Computed values

compound  space group  case  functional  E<sub>vac</sub> − E<sub>F</sub> [eV]  observed
V3S  P42/nbc  (100) surface, ending in 2 V over V2S2  DFT (r2SCAN)  3.52  -
TiO  P-62m  (10-11) surface, ending in O over Ti  DFT (r2SCAN)  3.46  TiO (phase not stated): work function = 4.7 eV (photoemission spectroscopy)
CoGa<sub>2</sub>Sc(021) slab  Cmcm  outermost layer Sc, subsurface Ga  DFT (r2SCAN)  3.85  -
SiVZr(101) slab  P4/nmm  outermost layer V, subsurface 2 Si  DFT (r2SCAN)  3.90  -
C<sub>4</sub>Y<sub>3</sub>(001) slab  P4/mnc  outermost layer 4 Y, subsurface C  DFT (r2SCAN)  3.13  -
ZrGeSb  P4/nmm  (100) surface, ending in half a plane of ZrGeSb over ZrGeSb  DFT (r2SCAN)  4.31  -
PtScSn(0001) slab  P-62c  outermost layer Pt, subsurface 3 Sn  DFT (r2SCAN)  4.55  -
EuRu<sub>2</sub>Si<sub>2</sub>(101) slab  I4/mmm  outermost layer half a plane of Eu, subsurface Ru  DFT (r2SCAN)  3.39  -